Simulation summary

Compound; Symmetry; Functional; Calculated bandgap [eV]
Ba3Hf2Se7; Cmmm; HSE; 0.93